## one Cu atom filling a monovacancy 4.6 Å beneath the Nb(110) surface
r²SCAN+rVV10 on rescaled rev-vdW-DF2 geometries results
remark: the same calculation in rev-vdW-DF2 missed its lab check on pure metals
substitution energy (Cu taken from solid Cu, Nb returned to solid Nb): 0.41 eV

## C_Si in PtSi(011) (Si termination, depth 3.1 Å), lattice constants ordered b < a < c, carbon displaced from the site upon relaxation
rev-vdW-DF2 results
remark: this method missed its lab check on pure metals
substitution energy (C taken from gaseous CH4 minus 2 H2, Si returned to solid Si): 5.04 eV
segregation energy (from the like site 5.1 Å deep, negative if this site is favored): 0.09 eV

## I in place of one Mo atom 0.6 Å below the Si-terminated Mo3Si(110) surface, I relaxes off the site
rev-vdW-DF2 results
remark: this method missed its lab check on pure metals; metastable, as the impurity lies lower away from the site
substitution energy (I taken from gaseous HI minus ½ H2, Mo returned to solid Mo): 0.74 eV
segregation energy (from the like site 4.1 Å deep, negative if this site is favored): -4.23 eV

## substitutional titanium impurity on a host site 4.5 Å below the stepped (211) face of rhodium
RPBE on rescaled rev-vdW-DF2 geometries results
remark: the same calculation in rev-vdW-DF2 missed its lab check on pure metals
substitution energy (Ti taken from solid Ti, Rh returned to solid Rh): -2.18 eV

## F in place of one Ru atom in the top plane of the Ru(0001) surface, F relaxes off the site
RPBE on rescaled rev-vdW-DF2 geometries results
remark: the same calculation in rev-vdW-DF2 missed its lab check on pure metals
substitution energy (F taken from gaseous HF minus ½ H2, Ru returned to solid Ru): 0.93 eV
segregation energy (from the like site 4.2 Å deep, negative if this site is favored): -3.66 eV

## Rh_Al defect 4.2 Å beneath the Al/Ni-terminated (110) surface of NiAl
BEEF-vdW on rescaled rev-vdW-DF2 geometries results
remark: the same calculation in rev-vdW-DF2 missed its lab check on pure metals
substitution energy (Rh taken from solid Rh, Al returned to solid Al): 1.10 eV

## Mo_Ni defect 4.0 Å beneath the Ni/Si-terminated (111) surface of NiSi, axes chosen so that b < a < c
RPBE on rescaled rev-vdW-DF2 geometries results
remark: the same calculation in rev-vdW-DF2 missed its lab check on pure metals
substitution energy (Mo taken from solid Mo, Ni returned to ferromagnetic solid Ni): 1.29 eV

## In_Si in TaSi₂(101̄2) (Si termination, depth 4.2 Å)
BEEF-vdW on rescaled rev-vdW-DF2 geometries results
remark: the same calculation in rev-vdW-DF2 missed its lab check on pure metals
substitution energy (In taken from gaseous InH3 minus 3/2 H2, Si returned to solid Si): 0.19 eV

## Ti-doped Al(111) (one substitutional Ti in the topmost layer)
r²SCAN+rVV10 on rescaled rev-vdW-DF2 geometries results
remark: the same calculation in rev-vdW-DF2 missed its lab check on pure metals
substitution energy (Ti taken from solid Ti, Al returned to solid Al): -0.75 eV
segregation energy (from the like site 4.7 Å deep, negative if this site is favored): 0.59 eV

## Ru in place of one W atom 1.2 Å below the Si-terminated tetragonal WSi2(112) surface
rev-vdW-DF2 results
remark: this method missed its lab check on pure metals
substitution energy (Ru taken from solid Ru, W returned to solid W): -0.75 eV
segregation energy (from the like site 5.1 Å deep, negative if this site is favored): -0.41 eV

## F in place of one Zr atom 4.6 Å below the Si-terminated ZrSi2(021) surface, axes c < a < b, F relaxes off the site
RPBE on rescaled rev-vdW-DF2 geometries results
remark: the same calculation in rev-vdW-DF2 missed its lab check on pure metals
substitution energy (F taken from gaseous HF minus ½ H2, Zr returned to solid Zr): 4.77 eV

## substitutional bromine impurity on a host site 0.7 Å below the stepped (321) face of molybdenum, Br shifts off the site during geometry optimization
r²SCAN+rVV10 on rescaled rev-vdW-DF2 geometries results
remark: the same calculation in rev-vdW-DF2 missed its lab check on pure metals
substitution energy (Br taken from gaseous HBr minus ½ H2, Mo returned to solid Mo): -1.12 eV
segregation energy (from the like site 4.0 Å deep, negative if this site is favored): -5.13 eV

## Ru in place of one Co atom in the top plane of the ferromagnetic Co(0001) surface
RPBE on rescaled rev-vdW-DF2 geometries results
remark: the same calculation in rev-vdW-DF2 missed its lab check on pure metals
substitution energy (Ru taken from solid Ru, Co returned to ferromagnetic solid Co): 0.57 eV
segregation energy (from the like site 4.0 Å deep, negative if this site is favored): -0.11 eV

## substitutional copper on an nickel site in a-Ni₅₀Ta₅₀, site average
r2SCAN meta-GGA results
remark: not checked against measurements; a learned potential made the glass; only 2 sites gave a value
substitution energy (against bulk Cu and bulk Ni): 0.60 eV

## Sb_Si in CoSi₂(111) (Si termination, depth 4.5 Å)
BEEF-vdW on rescaled rev-vdW-DF2 geometries results
remark: the same calculation in rev-vdW-DF2 missed its lab check on pure metals; the thin clean slab is slightly more stable with its upper planes slid
substitution energy (Sb taken from gaseous SbH3 minus 3/2 H2, Si returned to solid Si): 0.40 eV
segregation energy (from the like site 6.1 Å deep, negative if this site is favored): 0.01 eV

## one C atom filling a monovacancy 4.5 Å beneath the Pd(111) surface, C shifts off the site during geometry optimization
BEEF-vdW on rescaled rev-vdW-DF2 geometries results
remark: the same calculation in rev-vdW-DF2 missed its lab check on pure metals
substitution energy (C taken from gaseous CH4 minus 2 H2, Pd returned to solid Pd): 2.67 eV

## substitutional copper on an tantalum site in a-Ru₃₇Ta₃₇N₂₆, site average
RPBE on r²SCAN geometries results
remark: not checked against measurements; a learned potential made the glass; only 2 sites gave a value
substitution energy (against bulk Cu and bulk Ta): 2.16 eV

## Ni_Si in NiSi₂(111) (Si termination, depth 4.6 Å)
rev-vdW-DF2 results
remark: this method missed its lab check on pure metals
substitution energy (Ni taken from ferromagnetic solid Ni, Si returned to solid Si): -0.46 eV

## one Ga atom filling a monovacancy 4.1 Å beneath the Cu(111) surface
rev-vdW-DF2 results
remark: this method missed its lab check on pure metals
substitution energy (Ga taken from gaseous GaH3 minus 3/2 H2, Cu returned to solid Cu): -1.85 eV

## As substituting for one Ti atom 2.8 Å beneath the Si/Ti-terminated (131) surface of C54 TiSi₂, cell edges a₀ < b₀ < c₀, As sits off the site in the optimized structure
BEEF-vdW on rescaled rev-vdW-DF2 geometries results
remark: the same calculation in rev-vdW-DF2 missed its lab check on pure metals; metastable, as a structure with a displaced host atom lies lower
substitution energy (As taken from gaseous AsH3 minus 3/2 H2, Ti returned to solid Ti): 3.42 eV
segregation energy (from the like site 4.6 Å deep, negative if this site is favored): 0.02 eV

## F in place of one Si atom in the top plane of the Ru/Si-terminated CsCl-type RuSi(110) surface, F shifts off the site during geometry optimization
RPBE on rescaled rev-vdW-DF2 geometries results
remark: the same calculation in rev-vdW-DF2 missed its lab check on pure metals
substitution energy (F taken from gaseous HF minus ½ H2, Si returned to solid Si): 1.38 eV
segregation energy (from the like site 4.2 Å deep, negative if this site is favored): -2.67 eV

## Al in place of one Sc atom 2.6 Å below the Al/Sc-terminated Al3Sc(111) surface
r²SCAN+rVV10 on rescaled rev-vdW-DF2 geometries results
remark: the same calculation in rev-vdW-DF2 missed its lab check on pure metals
substitution energy (Al taken from solid Al, Sc returned to solid Sc): 2.35 eV
segregation energy (from the like site 4.9 Å deep, negative if this site is favored): -0.45 eV

## Sn in place of one Si atom 1.9 Å below the Si-terminated NbSi2(10-12) surface
BEEF-vdW on rescaled rev-vdW-DF2 geometries results
remark: the same calculation in rev-vdW-DF2 missed its lab check on pure metals
substitution energy (Sn taken from solid α-Sn, Si returned to solid Si): 1.74 eV
segregation energy (from the like site 4.1 Å deep, negative if this site is favored): 0.09 eV

## one Si atom filling a monovacancy 2.2 Å beneath the Ta(110) surface
BEEF-vdW on rescaled rev-vdW-DF2 geometries results
remark: the same calculation in rev-vdW-DF2 missed its lab check on pure metals
substitution energy (Si taken from solid Si, Ta returned to solid Ta): -0.21 eV
segregation energy (from the like site 4.6 Å deep, negative if this site is favored): 0.26 eV

## As in place of one N atom in the top plane of the N-terminated ε-TaN(10-11) surface, As shifts off the site during geometry optimization
rev-vdW-DF2 results
remark: this method missed its lab check on pure metals; metastable, as the impurity lies lower away from the site
substitution energy (As taken from gaseous AsH3 minus 3/2 H2, N returned to gaseous NH3 minus 3/2 H2): -0.43 eV
segregation energy (from the like site 4.8 Å deep, negative if this site is favored): -5.10 eV

## As in place of one Ni atom in the top plane of the ferromagnetic Ni(111) surface
RPBE on rescaled rev-vdW-DF2 geometries results
remark: the same calculation in rev-vdW-DF2 missed its lab check on pure metals
substitution energy (As taken from gaseous AsH3 minus 3/2 H2, Ni returned to ferromagnetic solid Ni): -1.86 eV
segregation energy (from the like site 4.0 Å deep, negative if this site is favored): -1.11 eV

## single Ni-for-Si substitution 4.4 Å under the mixed Co–Si termination of CoSi(100)
RPBE on rescaled rev-vdW-DF2 geometries results
remark: the same calculation in rev-vdW-DF2 missed its lab check on pure metals; the clean slab may be magnetic
substitution energy (Ni taken from ferromagnetic solid Ni, Si returned to solid Si): 1.55 eV

## substitutional N at the Ru site 1.3 Å below the Al-terminated RuAl(100) surface, N shifts off the site during geometry optimization
r²SCAN+rVV10 on rescaled rev-vdW-DF2 geometries results
remark: the same calculation in rev-vdW-DF2 missed its lab check on pure metals
substitution energy (N taken from gaseous NH3 minus 3/2 H2, Ru returned to solid Ru): 1.31 eV
segregation energy (from the like site 4.3 Å deep, negative if this site is favored): -1.84 eV

## substitutional aluminum on an nickel site in a-Ni₅₀Zr₅₀, site average
RPBE on r²SCAN geometries results
remark: not checked against measurements; a learned potential made the glass; only 2 sites gave a value
substitution energy (against bulk Al and bulk Ni): 0.44 eV

## one oxygen atom replacing titanium at a lattice site 4.2 Å below the terminating aluminum layer of the gamma-phase TiAl (110) surface, planes indexed using the cell with four atoms, the oxygen atom shifts off its site when relaxed
RPBE on rescaled rev-vdW-DF2 geometries results
remark: the same calculation in rev-vdW-DF2 missed its lab check on pure metals
substitution energy (O taken from gaseous H2O minus H2, Ti returned to solid Ti): 0.60 eV

## substitutional S at the Ta site 4.0 Å below the Al-terminated Al₃Ta(110) surface, S shifts off the site during geometry optimization
r²SCAN+rVV10 on rescaled rev-vdW-DF2 geometries results
remark: the same calculation in rev-vdW-DF2 missed its lab check on pure metals
substitution energy (S taken from gaseous H2S minus H2, Ta returned to solid Ta): 1.87 eV

## one O atom filling a monovacancy 3.8 Å beneath the Ir(100) surface, O shifts off the site during geometry optimization
r²SCAN+rVV10 on rescaled rev-vdW-DF2 geometries results
remark: the same calculation in rev-vdW-DF2 missed its lab check on pure metals; the real surface reconstructs, unlike this one
substitution energy (O taken from gaseous H2O minus H2, Ir returned to solid Ir): 4.41 eV